Simulation summary

[TPSS] SnZnMg [F-43m, cubic]: calculated energy band gap = 0.00 eV
[PBEsol] B3N2As [I-4m2, tetragonal] (remark: without LO-TO splitting): maximum zone-center phonon frequency (no LO-TO splitting) = 988 1/cm